compound  symmetry  method  mean atomic volume [Å³/atom]
Hf3CN  R3m  r²SCAN+D3(BJ)-ATM  14.3